Simulation summary

* the reaction (CH3)3CNH2* → CH3C(CH2)(CH3)NH2* + H* on Ir(111) precovered with 1.9 (EtCp) per nm², 1.61 nm² cell: harmonic transition-state theory on rev-vdW-DF2 (remark: this method missed its lab check on clean surfaces' barriers; any barrier to entering the layer is left out; may be too fast, as any rise to the separated fragments isn't counted) log10 of the reactive sticking coefficient at 300 °C, neglecting site blocking by the layer -1.4
* (CH3)3CNH2* → CH3C(CH2)(CH3)NH2* + H* on Ru(0001) precovered with 2.9 CH2CHCH2/nm², A = 1.02 nm²: harmonic transition-state theory on rev-vdW-DF2 (remark: this method missed its lab check on clean surfaces' barriers; any barrier to entering the layer is left out; may be too fast, as any rise to the separated fragments isn't counted) log10 of the reactive sticking coefficient at 300 °C, neglecting site blocking by the layer -2.0
* surface reaction N2H4(ads) → 2 NH2(ads) on Rh(211) with 1.7 EtCp per nm² coadsorbed, A = 1.78 nm²: harmonic transition-state theory on RPBE//rev-vdW-DF2 (remark: any barrier to entering the layer is left out) log10 of the reactive sticking coefficient at 300 °C, neglecting site blocking by the layer -0.3
* surface reaction RuF5* → RuF4* + F* on CsCl-type RuSi (110), Ru/Si-terminated, carrying 10.3 H per nm² beforehand, A = 0.97 nm²: harmonic transition-state theory on optB88-vdW//rev-vdW-DF2 (remark: the same calculation in rev-vdW-DF2 missed its lab check on clean surfaces' barriers; the barrier may be far too high, as the path may not begin at the reactant's lowest pose; the layer rearranges into a higher form than its reference, and a lower one may exist; the barrier may be far too high, as the top wasn't joined to the reactant; no saddle, as the path falls straight to the products; may be too fast, as any rise to the separated fragments isn't counted) log10 of the reactive sticking coefficient at 300 °C, neglecting site blocking by the layer 0.0
* the reaction MoOCl4* → MoCl4* + O* on Si-terminated tetragonal MoSi2(112) precovered with 5.6 I per nm², 1.24 nm² cell: harmonic transition-state theory on rev-vdW-DF2 (remark: this method missed its lab check on clean surfaces' barriers; the barrier may be too high, as the path starts above the reactants' lowest state; the surface itself rearranges; the layer rearranges into a higher form than its reference, and a lower one may exist; the search may have missed a lower arrangement of the layer; any barrier to entering the layer is left out; may be too fast, as any rise to the separated fragments isn't counted) log10 of the reactive sticking coefficient at 300 °C, neglecting site blocking by the layer -7.6
* Ti(CH3)Cl3(ads) → TiCl3(ads) + CH3(ads) on Si-terminated TiSi2(111) (C54 phase) precovered with 5.9×10¹⁴ I atoms/cm², A = 1.36 nm²: harmonic transition-state theory on r²SCAN+rVV10//rev-vdW-DF2 (remark: the same calculation in rev-vdW-DF2 missed its lab check on clean surfaces' barriers; the layer has a lower arrangement that the search missed; any barrier to entering the layer is left out; only an estimate, as no saddle converged; may be too fast, as any rise to the separated fragments isn't counted) log10 of the reactive sticking coefficient at 300 °C, neglecting site blocking by the layer -6.1
* CH3CH2I* → CH3CHI* + H* on Mo(110) precovered with 1.7 C6H6/nm², A = 1.75 nm²: harmonic transition-state theory on r²SCAN+rVV10//rev-vdW-DF2 (remark: the same calculation in rev-vdW-DF2 missed its lab check on clean surfaces' barriers; any barrier to entering the layer is left out; only an estimate, as no saddle converged; may be too fast, as any rise to the separated fragments isn't counted; a reactant or product has no intact minimum; further bonds break past the saddle) log10 of the reactive sticking coefficient at 300 °C, neglecting site blocking by the layer 0.0
* reaction SiH3CH3* → CH3* + SiH3* on Si-terminated CoSi2(111) precovered with 3.4 (EtCp) per nm², A = 1.49 nm²: harmonic transition-state theory on RPBE//rev-vdW-DF2 (remark: the layer has a lower arrangement that the search missed; only an estimate, as no saddle converged) log10 of the reactive sticking coefficient at 300 °C, neglecting site blocking by the layer -38.5